{"compound": "TlCuTiTe3 (010) surface", "space_group": "P2_1/m", "system": "film 7.8 angstroms in thickness", "method": "HSE06", "remark": "doubtful: it includes the strain energy of another functional's geometry", "surface formation energy [J/m2]": 0.26}